Simulation summary

Y2WMoSi2C (Cm) was studied in PBEsol, where its mean atomic volume equals 17.2 A^3/atom.

Ca4Cu3Zn (Pmm2) was studied in PBEsol, where its mean atomic volume equals 23.5 A^3/atom.